| Crystal | Space group | Case | Functional | Remark | Total spin magnetic moment of the cell [μ_B] | max. atomic spin moment m_s [μ_B] |
|---|---|---|---|---|---|---|
| rhombohedral Cu3K2RbAs2 | R-3m, No. 166 | neutral As vacancy (VAs), 32-atom cell | PBEsol | doubtful: the moment doesn't fit the electron count, so bands are partly filled on this k-mesh | 0.778 | 0.028 |